Computed values

- MgLaCuGa intermetallic (space group F4̄3m, No. 216), neutral lanthanum on the magnesium site (La_Mg), supercell size: 32 atoms, reference: pure elements: PBEsol (remark: doubtful) formation enthalpy 0.8 eV
- Ba₃Ti₂PbO₉ (barium titanium lead oxide) (space group Amm2, No. 38), neutral interstitial lead (Pbᵢ), supercell size: 30 atoms, reference: pure elements: PBEsol (remark: doubtful: the cell, or its vacuum, may be too small for this result) formation enthalpy 8.0 eV